orthorhombic Au2Zn3Ga (Pmc21, #26) | r2SCAN meta-GGA | nearest neighbours (Au–Zn) 2.58 Å | nearest neighbours (Au–Ga) 2.68 Å